Computed values

HSE06 (relaxed in HSE06) + transition-state theory with r2SCAN prefactors gives interstitial H in amorphous In-Ga-Zn-O with an In:Ga:Zn atomic ratio of 2:3:1 (174-atom model no. 2) (remark: a learned potential made the glass; the activation energy is too high, to judge by measurements) a log10 of the defect diffusivity in cm²/s, charge +1, 100 °C of -22.2, a log10 of the defect diffusivity in cm²/s, charge +1, 200 °C of -17.8, a log10 of the defect diffusivity in cm²/s, charge +1, 300 °C of -14.9 and a log10 of the defect diffusivity in cm²/s, charge +1, 400 °C of -12.9.
PBEsol ΔSCF on r2SCAN+rVV10 geometries predicts that a C atom (in C2H6In; bonded to 3 H and In; one of 2 alike) of the adsorbed product of the step InMe3 → InMe2* + Me* on uncovered (111) face of iridium (coverage 0.98 × 10¹⁴ cm⁻²) (remark: not checked against measurements; the product may have lower forms) has a chemical shift ΔE_b of the C 1s core level, vacuum-referenced by adding the adsorbate-free surface's work function, relative to C bound to 3 H and In in an isolated In(CH3)3 molecule of -1.10 eV.
harmonic transition-state theory on optB88-vdW//rev-vdW-DF2 gives the reaction CH3N(CH3)CH2C(CH3)(O)O* → CH3N(CH3)CH2C(CH3)O* + O* on Cu(111) (remark: the same calculation in rev-vdW-DF2 missed its lab check on barriers; a lower minimum than the products' lies just after the saddle) a log10 of the site-normalized backward rate constant in s⁻¹ at unit coverages, 300 °C of 12.4.
DD-RSH-CAM predicts that a substitutional Ta impurity at the Y site in cubic Y₂O₃ (substitutional on Wyckoff letter d (multiplicity 24), surrounded by 6 oxygen atoms averaging 2.28 Å away) (remark: a charge may not be stable) has an emission linewidth at 300 K for hole capture by the +1 charge state of 0.76 eV.
r2SCAN+rVV10 predicts that CH4 adsorbed on bare amorphous InGaZnO4 (coverage 0.86 per nm², intact) (remark: one small patch, and a learned potential made the glass) has a q_ads (Bader, net) of 0.04 e and an adsorption-induced change in vacuum level, ΔE_vac of -0.34 eV.
rev-vdW-DF2 gives SiI adsorbed on the Si/Ti termination of Ti₅Si₃(0001) (remark: the program warned about an electronic state) a total net Bader charge summed over the adsorbate atoms of -0.71 e, a change in work function due to adsorption of one adsorbate per 1.44 nm² of -0.01 eV and a wavenumber of the stiffest harmonic adsorbate mode of 389 cm-1.
scalar-relativistic PBE0 predicts that a single gas-phase pair of neutral C and I atoms (head-on approach along the lowest potential curve found, at the stated c.m. energy) (remark: not checked against measurements) has a turning-point distance for a collision energy of 1000 eV of 0.4369 Å and a turning-point distance for a collision energy of 3000 eV of 0.2761 Å.
HSE gives an O vacancy holding one H (charge 0; as H on metal; the missing O was bonded to 1 In and 3 Zn; nearest metals Zn at 1.9 Å, Zn at 2.0 Å, In at 2.2 Å, Zn at 2.2 Å and Zn at 3.1 Å) in amorphous indium gallium zinc oxide with an atomic ratio of In:Ga:Zn = 5:1:6 (remark: not checked against measurements; a learned potential made the glass; it may ionize in a larger cell) an energy above the average of the two neighbouring charge states (positive values indicate a form that is never stable) of 1.02 eV.
ωB97M-V/SMD//B3LYP-D4 gives the aqueous SiH(SiH₃)₂–Cl + H2O reaction (Si–Cl cleavage, cluster model of Si following a halogen etch) (3 additional explicit water molecules, pure water, associative mechanism) (remark: this method missed its lab check; no saddle was found, so a constrained structure stands in for it) an electronic energy of TS1 (Si–O bond formation) relative to the isolated reactants of -15.6 kJ mol⁻¹.
ωB97M-V//ωB97X-D3(BJ) gives anion dissociation (MoF₂⁻ → MoF + F⁻, gas phase) (remark: not checked against measurements; a ground state's spin is unsure) a reaction energy for dissociation at 0 K of 3.21 eV.
r²SCAN predicts that a substitutional vanadium impurity at the Ge site in zinc-blende Ge₀.₅Si₀.₅ (ordered approximant, q = -1 defect with 2 unpaired e⁻) has a direction-independent on-site spring constant k of vanadium of 12.3 eV/Å².
optB88-vdW//rev-vdW-DF2 gives the dissociation of adsorbed BH₂F into adsorbed BH₂ and F on Mo(321) (remark: the same calculation in rev-vdW-DF2 missed its lab check) a transition-state energy relative to the adsorbed reactant of 0.24 eV and a saddle-point energy with respect to the gaseous reactant of -1.63 eV.
ωB97X-D3(BJ) predicts that the gas-phase reaction Si(CH3)3(N(CH3)2) + cyclo[NHSiH2NHSiH2] → Si(CH3)3(cyclo[NSiH2NHSiH2]) + HN(CH3)2 (second reactant: a molecular model of a silazane ring of two Si; surface modeled: silicon nitride) has a r(Si–N) of the reacting bond in the first reactant of 1.74 Å, a Mayer bond order of the first reactant's reacting silicon–nitrogen bond of 1.07 and a Hirshfeld partial charge on the Si atom of the first reactant of 0.41 e.
r²SCAN predicts that the Σ53 (720)[001] symmetric tilt grain boundary in diamond-cubic Si (remark: not checked against measurements) has a separation energy per unit area with respect to the crystal's relaxed free surfaces of 2.59 J/m² and a work of separation of the perfect crystal along the grain boundary planes of 3.21 J/m².
LAK on r2SCAN geometries gives an O atom (bonded to 2 In and 2 Zn; 3.06 Å from the defect) at an O vacancy holding one H (charge +1; as H on metal; the missing O was bonded to 3 In and 1 Ga; nearest metals In at 2.0 Å, In at 2.2 Å, In at 2.3 Å, Ga at 2.8 Å and Zn at 3.2 Å) in amorphous In-Ga-Zn oxide (In:Ga:Zn = 3:1:2) (remark: such values missed their lab check; a learned potential made the glass) a ¹⁷O quadrupolar coupling constant C_Q of 1.49 MHz.
r2SCAN-D4//ωB97X-D3(BJ) gives the gas-phase dissociative electron attachment e⁻ + AsF5 → AsF4⁻ + F (remark: not checked against measurements) a 0 K thermochemical limit for the reaction of -0.01 eV.